Computed values

## α-cristobalite SiO2(101) surface with 4.9 Si-CH3 groups per nm², etch step (*O)3Si(CH3) + HF(g) + H2O(g) → (*O)3SiF + CH4(g) + H2O(g) (HF replacing CH3, with H2O as the proton's relay), 1.63 nm² slab model
HSE06-D3(BJ)//r²SCAN+rVV10 with a ωB97M-V cluster correction results
remark: r2SCAN+rVV10 missed its lab check on barriers
activation energy from the adsorbed state: 2.17 eV
transition-state energy relative to the separated reactants: 1.36 eV
reverse barrier from the adsorbed products: 3.33 eV